Simulation summary

r2SCAN predicts that Fe6Ge6Y (Cmcm) has an electronic density of states at the Fermi level N(EF) of 0.35 per eV per atom. r2SCAN predicts that Mn8Ta3Zn (P3m1) has an electronic density of states at the Fermi level N(EF) of 0.67 per eV per atom. r²SCAN+rVV10 predicts that As3La8P4 (C2/m) has an electronic density of states at the Fermi level N(EF) of 0.39 per eV per atom. r2SCAN predicts that Co4MnSe8 (F-43m) has an electronic density of states at the Fermi level N(EF) of 0.17 per eV per atom. r2SCAN predicts that AlNb2V3 (P6_3/mmc) has an electronic density of states at the Fermi level N(EF) of 1.01 per eV per atom. r2SCAN gives Pt4Rh5 (I4/mmm) an electronic density of states at the Fermi level N(EF) of 1.60 per eV per atom. r2SCAN gives HfN2Ti (P4/mmm) an electronic density of states at the Fermi level N(EF) of 0.40 per eV per atom. r2SCAN predicts that Ba3Zn5 (P6_3/mmc) has an electronic density of states at the Fermi level N(EF) of 0.67 per eV per atom. r2SCAN gives Al11FeSr (C2/m) an electronic density of states at the Fermi level N(EF) of 0.38 per eV per atom. r2SCAN gives Y3IrAl3SnGe (P-6) an electronic density of states at the Fermi level N(EF) of 0.24 per eV per atom. r2SCAN predicts that PtTi (Cmcm) has an electronic density of states at the Fermi level N(EF) of 0.25 per eV per atom. r2SCAN predicts that AsC2V4Zn (P-6m2) has an electronic density of states at the Fermi level N(EF) of 0.50 per eV per atom. r2SCAN predicts that HfIn2Sc5 (Pbam) has an electronic density of states at the Fermi level N(EF) of 0.69 per eV per atom. r²SCAN+rVV10 predicts that moncheite (platinum ditelluride) has an electronic density of states at the Fermi level N(EF) of 0.40 per eV per atom. r2SCAN predicts that GaInZn (C2/m) has an electronic density of states at the Fermi level N(EF) of 0.32 per eV per atom. r2SCAN predicts that BaPt3Ge2 (C2/m) has an electronic density of states at the Fermi level N(EF) of 0.40 per eV per atom. r²SCAN+rVV10 gives CaLa4P5 (Immm) an electronic density of states at the Fermi level N(EF) of 0.67 per eV per atom. r2SCAN predicts that La2Pd4AlSi3 (P-4m2) has an electronic density of states at the Fermi level N(EF) of 0.55 per eV per atom. r²SCAN+U predicts that AsNiO6Pt2 (C2/c) has an electronic density of states at the Fermi level N(EF) of 0.11 per eV per atom. r2SCAN predicts that Al3Ru4Si (P4/mmm) has an electronic density of states at the Fermi level N(EF) of 0.62 per eV per atom. r²SCAN+rVV10 predicts that Ag2BiSbSr2 (P-6m2) has an electronic density of states at the Fermi level N(EF) of 0.006 per eV per atom. r2SCAN predicts that Ni2RhTe4 (P-1) has an electronic density of states at the Fermi level N(EF) of 0.45 per eV per atom. r2SCAN predicts that Ir3Mg3Si8 (F-43m) has an electronic density of states at the Fermi level N(EF) of 0.41 per eV per atom. r2SCAN predicts that Au6HfSc (Pmm2) has an electronic density of states at the Fermi level N(EF) of 0.35 per eV per atom. r2SCAN predicts that BaCu4As3 (P4/mmm) has an electronic density of states at the Fermi level N(EF) of 0.41 per eV per atom. r2SCAN predicts that PSn3V12 (Pmmm) has an electronic density of states at the Fermi level N(EF) of 0.77 per eV per atom. r2SCAN predicts that Ge2PtTb (Immm) has an electronic density of states at the Fermi level N(EF) of 0.27 per eV per atom. r²SCAN+rVV10 gives Au2Bi4Pd (C2/m) an electronic density of states at the Fermi level N(EF) of 0.51 per eV per atom. r2SCAN predicts that RhSi3Th (I4mm) has an electronic density of states at the Fermi level N(EF) of 0.31 per eV per atom. r2SCAN predicts that Ho6Mn23 (Fm-3m) has an electronic density of states at the Fermi level N(EF) of 0.43 per eV per atom. r²SCAN+rVV10 predicts that indium bismuthide (InBi) (Immm) has an electronic density of states at the Fermi level N(EF) of 0.41 per eV per atom. r2SCAN gives CdDyNi4 (F-43m) an electronic density of states at the Fermi level N(EF) of 0.51 per eV per atom.